Compound & Method & Activation energy from the adsorbed reactant [eV] \\
\hline
bond scission of adsorbed CH$_2$OH that gives HCHO* and H* on copper (111) & RPBE//rev-vdW-DF2 & 0.98 \\